DFT results

When triclinic C$_{28}$H$_{22}$N$_{2}$O$_{18}$Sm$_{2}$ (No. 2) is calculated with HSE06 (remark: 4f levels left out), the calculated smallest valence-to-conduction band separation at the same k-point is 4.10 eV.

We ran HSE06 on trigonal NaCoCrF$_{6}$ (No. 163) and found that its calculated VBM–CBM gap is 5.2 eV.

We ran r²SCAN + SOC on Cs2Tl2CdF6 (C2/m) and found that its spin splitting of the valence band is 0.00 meV, its spin-splitting coefficient α$_{VB}$ is 0.00 eV Å, its spin-orbit-induced spin splitting in the conduction band is 0.00 meV and its SOC-induced spin-splitting parameter α (conduction band) is 0.00 eV Å.

When orthorhombic BaMnGeS$_{4}$ (No. 43) is calculated with r²SCAN+rVV10, the number of electrons in occupied 4p states per Ge atom is 2.2, the number of electrons in occupied 3p states per S atom is 4.9 and the occupied S 3p band center relative to the valence band maximum is -2.34 eV.

When tetragonal BaEuH$_{2}$Br$_{2}$ (No. 99) is calculated with r²SCAN, the m$_{e}$* in the ab plane is 0.45 mₑ and the m$_{e}$*[001] is 0.93 mₑ.

We ran r²SCAN+U+rVV10 on FeSb2F12 (P-1) and found that its stiffness matrix element C$_{24}$ is -2.8 GPa, its stiffness matrix element C$_{25}$ is 0.7 GPa, its stiffness matrix element C$_{26}$ is -3.4 GPa, its stiffness matrix element C$_{34}$ is 0.2 GPa, its stiffness matrix element C$_{35}$ is -2.0 GPa and its stiffness matrix element C$_{36}$ is 0.9 GPa.

When CoTa4S8 (P63/mmc) is calculated with r²SCAN, the minimum Co–S interatomic distance is 2.42 Å and the minimum Ta–S interatomic distance is 2.44 Å.

We ran r²SCAN on monoclinic Pr$_{2}$Re$_{3}$B$_{6}$ (No. 15) and found that its ⟨V$_{Bader}$⟩(Pr) is 17.4 Å3, its ⟨V$_{Bader}$⟩(Re) is 16.2 Å3 and its ⟨V$_{Bader}$⟩(B) is 9.2 Å3.

When hexagonal ScHfSnC (No. 186) is calculated with r²SCAN, the abs(C$_{Q}$) for Hf is 842 MHz, the highest ν$_{NQR}$(Hf) is 180 MHz, the principal EFG component V$_{zz}$ at the Sn site is -33.3 ×10²¹ V/m², the EFG asymmetry parameter η at the Sn site is 0.00, the principal EFG component V$_{zz}$ at the C site is 0.39 ×10²¹ V/m² and the EFG asymmetry parameter η at the C site is 0.00.

We ran r²SCAN+U+rVV10 on trigonal NaAgMoBr$_{6}$ (No. 163) and found that its VB effective density of states at room temperature is 1.7e+20 cm⁻³, its energy separation to the next valence band of the same spin is 0.00 eV and its splitting between the highest spin-up and highest spin-down valence states is 0.13 eV.

When monoclinic Cu$_{2}$ZnSiTeSe$_{3}$ (No. 8) is calculated with r²SCAN, the G-modulus is 30.2 GPa, the modulus of elasticity is 78.7 GPa, the Poisson's ratio ν is 0.30, the mass density is 5.42 g cm⁻³, the inverse volume compressibility is 66.9 GPa and the A^U is 0.76.

We ran r²SCAN on Ca2TiPt4Si3 (P-4m2) and found that its abs(C$_{Q}$) for Ti is 9.16 MHz and its highest ν$_{NQR}$(Ti) is 1.96 MHz.